DFT results

At the r2SCAN level, Zn4Pd4Sr3 [#71] shows a spectral reflectance R(λ) at 450 nm of 50 %, a spectral reflectance R(λ) at 550 nm of 63 %, a spectral reflectance R(λ) at 633 nm of 61 % and a spectral reflectance R(λ) at 650 nm of 61 %.
According to r2SCAN, GaPdSc [#62] has a spectral reflectance R(λ) at 450 nm of 44 %, a spectral reflectance R(λ) at 550 nm of 47 %, a spectral reflectance R(λ) at 633 nm of 52 % and a spectral reflectance R(λ) at 650 nm of 54 %.
At the r2SCAN level, LaPd5 [P6/mmm] shows a spectral reflectance R(λ) at 450 nm of 56 %, a spectral reflectance R(λ) at 550 nm of 59 %, a spectral reflectance R(λ) at 633 nm of 59 % and a spectral reflectance R(λ) at 650 nm of 59 %.
According to r2SCAN, LaNi5Si3 [Cmcm] has a spectral reflectance R(λ) at 450 nm of 46 %, a spectral reflectance R(λ) at 550 nm of 53 %, a spectral reflectance R(λ) at 633 nm of 55 % and a spectral reflectance R(λ) at 650 nm of 55 %.
At the r2SCAN level, Zr4SiAs [P4/mcc] shows a spectral reflectance R(λ) at 450 nm of 49 %, a spectral reflectance R(λ) at 550 nm of 51 %, a spectral reflectance R(λ) at 633 nm of 56 % and a spectral reflectance R(λ) at 650 nm of 56 %.
At the r2SCAN level, PtCoFe4Si2 [#115] shows a spectral reflectance R(λ) at 450 nm of 50 %, a spectral reflectance R(λ) at 550 nm of 53 %, a spectral reflectance R(λ) at 633 nm of 59 % and a spectral reflectance R(λ) at 650 nm of 60 %.
According to r2SCAN, RhIrO4 [Cmmm] has a spectral reflectance R(λ) at 450 nm of 30 %, a spectral reflectance R(λ) at 550 nm of 22 %, a spectral reflectance R(λ) at 633 nm of 24 % and a spectral reflectance R(λ) at 650 nm of 25 %.
According to r2SCAN, RhRuY2 [#123] has a spectral reflectance R(λ) at 450 nm of 37 %, a spectral reflectance R(λ) at 550 nm of 44 %, a spectral reflectance R(λ) at 633 nm of 50 % and a spectral reflectance R(λ) at 650 nm of 52 %.
At the r2SCAN level, MgFe3Rh4 [Pmmm] shows a spectral reflectance R(λ) at 450 nm of 61 %, a spectral reflectance R(λ) at 550 nm of 60 %, a spectral reflectance R(λ) at 633 nm of 59 % and a spectral reflectance R(λ) at 650 nm of 58 %.
According to r2SCAN, CuRhCaSi2 [#119] has a spectral reflectance R(λ) at 450 nm of 35 %, a spectral reflectance R(λ) at 550 nm of 50 %, a spectral reflectance R(λ) at 633 nm of 65 % and a spectral reflectance R(λ) at 650 nm of 67 %.
According to r2SCAN, Al4Co2Fe [#139] has a spectral reflectance R(λ) at 450 nm of 47 %, a spectral reflectance R(λ) at 550 nm of 53 %, a spectral reflectance R(λ) at 633 nm of 58 % and a spectral reflectance R(λ) at 650 nm of 59 %.
At the r2SCAN level, Sn2PdNiBa [#119] shows a spectral reflectance R(λ) at 450 nm of 45 %, a spectral reflectance R(λ) at 550 nm of 49 %, a spectral reflectance R(λ) at 633 nm of 40 % and a spectral reflectance R(λ) at 650 nm of 40 %.